DFT results

According to transition-state theory on optB88-vdW//r2SCAN+rVV10, HfCl4 adsorbed on a full inhibitor layer of 1,3-dimethylimidazol-2-ylidene (bound by IMe + H* → C5H9N2*; 0.7 per nm²) on amorphous SiO2 with 4.1 OH per nm² (1.45 nm² cell) (remark: not checked against measurements; one patch of a glass that a learned potential made; the slab has a lower form; with estimated vibrations) has a Arrhenius activation energy of molecular desorption (250 °C) of 2.24 eV, a log10 of the rate constant of molecular desorption in s⁻¹ (150 °C) of -8.7, a log10 of the rate constant of molecular desorption in s⁻¹ (250 °C) of -3.6 and a log10 of the rate constant of molecular desorption in s⁻¹ (350 °C) of -0.1.

According to HSE06+rVV10 on r2SCAN+rVV10 geometries, one Pt atom on free-standing monolayer 1T-SnS2 with two S vacancies, one in each face and as close as they can be (remark: the same calculation in r2SCAN+rVV10 missed its lab check) has a binding energy (at its deepest site, against the free atom, positive if bound) of 6.43 eV, an energy relative to the free atom (at the transition state for passing through) of -4.31 eV, an energy relative to an adatom on the pristine sheet (at its deepest site) of -1.78 eV and an energy relative to an adatom on the pristine sheet (at the transition state for passing through) of 0.34 eV.

At the ωB97X-D3(BJ) level, gaseous TiCl3(NHMe)⁺ (doublet, cation of: trichloro(methylamido)titanium) (remark: the ion is at best metastable) shows a zero-point energy of 1.553 eV.

At the r2SCAN + Boltzmann transport with a constant mean free path level, CeCo4B4-type YRh4B4 (structure optimized with r2SCAN) (remark: this method missed its lab check) shows an ordinary weak-field Hall coefficient at 295 K (negative if electron-like) (field along a) of -0.136 ×10⁻¹⁰ m³/C, an ordinary weak-field Hall coefficient at 295 K (negative if electron-like) (field along c) of -3.53 ×10⁻¹⁰ m³/C and an ordinary weak-field Hall coefficient at 295 K (negative if electron-like) (averaged over directions) of -1.27 ×10⁻¹⁰ m³/C.

According to LAK on r2SCAN geometries, a Zn atom (bonded to 4 O; 2.66 Å from the defect) at interstitial H (charge +1; as a hydroxyl; nearest metals Zn at 2.6 Å, Zn at 2.7 Å, Zn at 2.8 Å, Zn at 3.0 Å and Zn at 3.0 Å) in amorphous Ga-Zn oxide (Ga:Zn = 1:5) (remark: such values missed their lab check; a learned potential made the glass; includes a lasting rearrangement of the glass) has a quadrupole coupling C_Q of ⁶⁷Zn of 17.5 MHz.

At the RPBE ΔSCF on r2SCAN+rVV10 geometries level, a surface Cu atom (bonded to 9 Cu, and to Ru of the adsorbate; 0.2 Å below the adsorbate-free surface's top heavy atom) beside the adsorbed product of the step RuCp2 → Ru(C5H5)* + C5H5* on clean Cu(111) surface (coverage 1.14 × 10¹⁴ cm⁻²) (remark: its lab check passed, but had no case like this; the product may have lower forms) shows a core-level Cu 2p3/2 binding energy (from the Fermi level, calibrated to one measured line) of 932.88 eV and a core-level Cu 2p3/2 binding-energy shift (relative to the substrate's own line) of 0.07 eV.

According to r2SCAN with semicore states, a Ga atom (bonded to 5 O at 1.81 to 2.04 Å) in a-In–Ga–Zn–O with cation ratio In:Ga:Zn = 1:3:2 (defect-free, melt-quenched sample 7) (remark: such values missed their lab check; a learned potential made the glass) has a quadrupole coupling C_Q of ⁷¹Ga of -16.3 MHz.

At the B2GP-PLYP-D3(BJ)//ωB97X-D3(BJ) level, dissociative electron capture by gaseous VOF2 to give VF2 + O⁻ (remark: not checked against measurements) shows a thermochemical threshold energy at 0 K of 4.70 eV.